DFT results

Q: What does r²SCAN give for the lanthanum cobalt silicide La2CoSi (P21/m)?
A: The net magnetic moment μ is 0.00 μ_B/atom.

Task: estimate the r²SCAN result for intermetallic YIn2Pb (P4/mmm).
Answer: net magnetic moment μ 0.00 μ_B/atom

Q: What does r²SCAN give for La12Co6Tl (Im-3) (remark: the magnetic order is undecided)?
A: The net magnetic moment μ is 0.04 μ_B/atom.

Task: estimate the r²SCAN result for the thorium aluminum silicide Th2Al3Si (Pmm2).
Answer: net magnetic moment μ 0.00 μ_B/atom

Task: estimate the revTPSS result for the yttrium aluminum silicide YAlSi (Cmcm).
Answer: net magnetic moment μ 0.00 μ_B/atom

Q: What does r²SCAN+rVV10 give for Sc2Se3 (Fddd)?
A: The net magnetic moment μ is 0.00 μ_B/atom.

Q: What does r²SCAN give for SrSiO3 (Pm-3m)?
A: The net magnetic moment μ is 0.00 μ_B/atom.

Q: What does r²SCAN give for LiMgAl2 (F-43m)?
A: The net magnetic moment μ is 0.00 μ_B/atom.

Task: estimate the r²SCAN+rVV10 result for Bi3SbO7 (P-1).
Answer: net magnetic moment μ 0.00 μ_B/atom

Q: What does r²SCAN give for the mercury ruthenium oxide Hg2Ru2O7 (Fd-3m)?
A: The net magnetic moment μ is 0.00 μ_B/atom.

Task: estimate the r²SCAN result for the scandium magnesium oxide Sc2MgO (R-3m).
Answer: net magnetic moment μ 0.00 μ_B/atom

Q: What does r²SCAN give for GaSiO3 (P1)?
A: The net magnetic moment μ is 0.00 μ_B/atom.